According to DFT-r2SCAN, trigonal K3ICl4 (space group P-3m1) has a formation energy per atom of -1.72 eV per atom. According to DFT-r2SCAN, hexagonal Y2Zn3P4 (space group P6_3/mmc) has a signed distance to the hull of all other phases (positive above) of 1 meV per atom. According to r2SCAN+rVV10, monoclinic PoBr2 (space group P2_1/c) has a theoretical density of 6.01 g/cm^3, a signed distance to the hull of all other phases (positive above) of 74 meV per atom and a crystal binding energy relative to isolated atoms of 2.17 eV per atom. According to r2SCAN+rVV10, orthorhombic CaY2Se4 (space group Cmmm) has a net magnetization of 0.00 μ_B/atom. According to DFT-r2SCAN, triclinic FeN4 (space group P-1) has an average volume per atom of 7.5 A^3/atom. At the r2SCAN+rVV10 level, Li3Au (space group Fm-3m) shows a formation energy per atom of -0.35 eV per atom. At the r2SCAN+rVV10 level, monoclinic RbI2O5F (space group Pc) (remark: without LO-TO splitting) shows an ω_max(Γ) of 857 1/cm. At the r2SCAN+rVV10 level, monoclinic LaTh2B2C3 (space group P2/m) shows a ħω_p (largest principal component) of 3.56 eV and a difference between the maximum and minimum plasma frequencies of 1.53 eV. According to DFT-r2SCAN, hexagonal ScVNi6 (space group P6_3/mmc) has a formation energy per atom of -0.28 eV per atom. At the DFT-r2SCAN level, orthorhombic RbKAu (space group Pnma) shows a net magnetization of 0.00 μ_B/atom. According to r2SCAN+rVV10, tetragonal LiAgBr2 (space group I-42d) has a compression modulus of 26 GPa. At the r2SCAN+rVV10 level, orthorhombic AgCuS (space group Cmcm) shows a DOS effective mass of electrons mde of 1.181 m_0, a m*e along the lightest axis of 0.44 m_0, a largest principal value of the conduction-band effective mass tensor of 0.605 m_0, a vertical energy gap from the conduction band edge to the next band up of 3.29 eV, a hole density-of-states effective mass of 0.752 m_0 and a hole effective mass in the lightest direction of 0.239 m_0.